## RuIr3 in Pm-3m, Co substituting for Ir, 1 in 24
DFT (r2SCAN) results
unit-cell edge length a: 3.820 Å
average nearest-neighbor distance at the 12-coordinate dopant site: 2.690 Å
ΔV/V (per-atom volumes): -0.569 %

## Al4In3As5Sb2 in Cm, neutral antimony-on-arsenic antisite (site 4 of 5), vs. pure elements, 42 atoms/cell
DFT (r2SCAN) results
E_f: 0.58 eV

## TaNb2Ir in P42/mmc, neutral N interstitial, 32-atom cell
DFT (PBEsol) results
density of states N(E) averaged over approximately E_F ± 0.4 eV: 0.675 states/eV per atom

## AgPdYMg in F-43m, (110) face, slab thickness = 21.6 Å
HSE03 results
density of states N(E) averaged over approximately E_F ± 0.2 eV: 0.595 states/eV per atom

## POF in P21, neutral F vacancy, 36-atom cell
HSE06+D3 results
avg. 1NN radial relaxation around the defect (+ outward, − inward): -0.254 Å
largest displacement magnitude among host-lattice atoms: 0.267 Å

## Ta9As2Te16 in P1, middle dopant–dopant configuration
rMS-RPBEl results
remark: doubtful: it includes the strain energy of another functional's geometry
binding energy E_b of the defect pair (negative for attraction): 0.150 eV

## TaWMo in I4mm, (100) surface, 12.7 Å film
r2SCAN+SOC results
density of states N(E) averaged over approximately E_F ± 0.2 eV: 0.741 states/eV per atom

## Co3ZrHf2 in P4/mmm, (110) face, slab thickness = 8.8 Å
DFT (PBEsol) results
density of states N(E) averaged over approximately E_F ± 0.2 eV: 0.734 states/eV per atom
near-E_F spin polarization: -1.24 %

## CuAg3Si2S2Se4 in P1
DFT (PBEsol) results
conduction-band effective mass: 0.13 m_e

## Bi3Ga3Sc10 in P-62m, neutral scandium-on-bismuth antisite, 32-atom host supercell
r2SCAN+SOC results
density of states N(E) averaged over approximately E_F ± 0.4 eV: 0.826 states/eV per atom

## InIr2W in P4/mmm, (110) face, slab thickness = 8.1 Å
r2SCAN+SOC results
work function: 4.69 eV

## Ru6Hf2C in Fm-3m
DFT (PBEsol) results
density of states N(E) averaged over approximately E_F ± 0.2 eV: 0.991 states/eV per atom
Voigt–Reuss–Hill shear modulus: 129.8 GPa
E_VRH: 336.7 GPa
elastic stiffness coefficient c11: 404.0 GPa
elastic stiffness coefficient c12: 211.8 GPa
elastic stiffness coefficient c44: 158.9 GPa